Simulation summary

added oxygen atom in amorphous Ni60Nb40, in one cell, at the most stable site, with nearby atoms Ni 2.03, Nb 2.07, Nb 2.14, Nb 2.15, Nb 2.15 Å away by DFT-r2SCAN (remark: a learned potential made the glass) → O vibrational frequency (frozen host, lowest of three modes) 336 cm^-1, frozen-host O vibrational frequency ν2 (second of three in ascending order) 411 cm^-1, highest of the three local vibrational mode (LVM) frequencies of O in the frozen host 575 cm^-1
subsurface interstitial O under the W(110) surface, the most weakly bound atom of an adsorbed layer of 10.5 O atoms/nm² (6 per cell), with the others left on the surface, most stable site up to 2.15 Å deep by rev-vdW-DF2 → O vibrational frequency (lowest of three modes, frozen lattice) 509 cm^-1, wavenumber ν̃ of the second highest of three localised oxygen vibrations in a static lattice 634 cm^-1, largest of the three oxygen vibration frequencies in the rigid-lattice approximation 735 cm^-1
added oxygen atom in amorphous Ti47N33O20, one supercell, highest-energy transition state of the easiest percolating path, with Ti atoms at 2.02, 2.02 and 2.28 Å by DFT-r2SCAN (remark: a learned potential made the glass; no mode is imaginary here, as the unstable one also moves the host) → O vibrational frequency (frozen host, lowest of three modes) 96 cm^-1, frozen-host O vibrational frequency ν2 (second of three in ascending order) 419 cm^-1, highest of the three local vibrational mode (LVM) frequencies of O in the frozen host 485 cm^-1
added oxygen atom in amorphous Pd80Si20, in one cell, at the most stable site, with nearby atoms Si 1.66, Pd 2.29, Pd 2.38, Pd 2.39 Å away by DFT-r2SCAN (remark: a learned potential made the glass) → O vibrational frequency (frozen host, lowest of three modes) 173 cm^-1, frozen-host O vibrational frequency ν2 (second of three in ascending order) 236 cm^-1, highest of the three local vibrational mode (LVM) frequencies of O in the frozen host 612 cm^-1